monoclinic Li2V2P3O12
functional: r2SCAN+U
E_f: -2.57 eV/atom

La6CaSe8 (Fm-3m)
functional: r2SCAN+rVV10
E_f: -2.29 eV/atom

MoW3Nb4 (Pmmm)
functional: r2SCAN
E_f: -0.06 eV/atom

PuScLi2Se4 (P2/m)
functional: r2SCAN
E_f: -1.77 eV/atom

KLiMgBr4 (P21/m)
functional: r2SCAN+rVV10
E_f: -1.73 eV/atom

NaRa2NpO6 (Fm-3m)
functional: r2SCAN
E_f: -2.86 eV/atom

Ni6V (R-3m)
functional: r2SCAN
E_f: -0.01 eV/atom

Ba6Te3SCl2 (C2/m)
functional: r2SCAN+rVV10
E_f: -2.19 eV/atom

IrBaO2 (Cmcm)
functional: r2SCAN
E_f: -1.76 eV/atom

MnAgAu4Al2 (R-3m)
functional: r2SCAN
E_f: -0.28 eV/atom

NaKCsAs (P-3m1)
functional: r2SCAN+rVV10
E_f: -0.51 eV/atom

Mn24Ru5 (C2)
functional: r2SCAN
E_f: -0.02 eV/atom

Pd9SrSb2 (I41/amd)
functional: r2SCAN
E_f: -0.47 eV/atom

BaNi (Cmcm)
functional: r2SCAN
E_f: 0.08 eV/atom

AgNi3Y2Si4 (P-4m2)
functional: r2SCAN
E_f: -0.73 eV/atom

PtTiZr2 (P4/mmm)
functional: r2SCAN
E_f: -0.57 eV/atom